DFT results

| crystal | symmetry | case | theory | remark | calculated band gap E_g [eV] | lab value |
|---|---|---|---|---|---|---|
| Sc3Au2CuZn3 | P-62m | - | r2SCAN+SOC | - | 0.00 | - |
| Ga3Al2N2As3 | R3m | (11-20) slab, 5.5 Å slab | HSE03 | - | 1.04 | - |
| Rb4CdP2 | R-3m | - | N12-SX | - | 1.36 | - |
| Hf2ZrSe4 | P1 | - | DFT (r2SCAN) | - | 0.00 | - |
| Ti8Al | I4/mmm | - | hybrid DFT (HSE06) | - | 0.00 | - |
| MgY6Ru5 | Immm | (001) slab, 7.2 Å slab | DFT (r2SCAN) | - | 0.00 | - |
| ScTiNi | Pnma | (001) slab, 14.7 Å slab | hybrid DFT (HSE06) | - | 0.00 | - |
| RhCo2Al3 | P4/mmm | - | DFT (r2SCAN) | - | 0.00 | - |
| VTa2NbC4 | R3m | (11-20) slab, 7.7 Å slab | hybrid DFT (HSE06) | - | 0.00 | - |
| SnGeSiC7 | Cm | - | evGW0@r2SCAN | - | 0.79 | - |
| Ti4AlSiN2 | P-6m2 | - | DFT (PBEsol) | - | 0.00 | - |
| MgHg2Zn2Te5 | R3m | (11-20) slab, 8.9 Å slab | HISS | - | 2.30 | - |
| hafnium oxide | C2/m | (001) slab, 8.1 Å slab | WC | - | 4.45 | bulk HfO2 (phase not stated): band gap = 5.5 eV (bulk) |
| ScInS3 | P21/m | 2D form, thickness of 2 layers | HSE06+D3 | - | 2.99 | - |
| LaZnNiGe2 | I-4m2 | (100) surface, 8.3 Å film | hybrid DFT (HSE06) | - | 0.00 | - |
| Ti2IrSi2 | C2/m | (010) slab, 5.8 Å slab | r2SCAN+SOC | - | 0.00 | - |
| Rb2CuVS4 | Fddd | (010) slab, 16.6 Å slab | HSE12s | - | 1.76 | - |
| YZn2Ga | - | (10-10) slab, slab thickness of about 7 Å, indexed in the ordered cell, Y atoms nearest the surface replaced with Gd | hybrid DFT (HSE06) | - | 0.00 | - |
| VRh2Ga | I4/mmm | (100) surface, 3.9 Å film | hybrid DFT (HSE06) | - | 0.00 | - |
| Ta2CN | P-6m2 | (11-20) surface, 4.5 Å film | hybrid DFT (HSE06) | - | 0.00 | - |
| SnTaNbO6 | Cm | (010) surface, 3.8 Å film | hybrid DFT (HSE06) | - | 4.17 | - |
| BaMn2PAs | I4mm | - | optB88-vdW | - | 0.00 | - |
| YNbSi | I4/mmm | (100) surface, 5.9 Å film | hybrid DFT (HSE06) | - | 0.00 | - |
| BeCd2SeTe2 | Imm2 | (010) surface, 6.4 Å film | DFT (PBEsol) | - | 0.83 | - |
| ThOHCl | R-3m | - | DFT (r2SCAN) | - | 4.15 | - |
| Ti2TaRh3 | P4/mmm | - | DFT (PBEsol) | - | 0.00 | - |
| Ca3NbVO8 | Cm | - | RS-DDH | - | 6.00 | - |
| TiNbSi4 | C2/m | (100) slab, 20.4 Å slab | DFT (PBEsol) | - | 0.00 | - |
| ScNb2Si2 | P4/mbm | (100) slab, 10.3 Å slab | hybrid DFT (HSE06) | - | 0.00 | - |
| Sn2Ge2STe3 | Cm | - | hybrid DFT (HSE06) | - | 0.45 | - |
| Cu2SbPS6 | Cm | - | PBE0-1/3 | - | 2.87 | - |
| TaRuCoZn | F-43m | - | hybrid DFT (HSE06) | doubtful | 0.24 | - |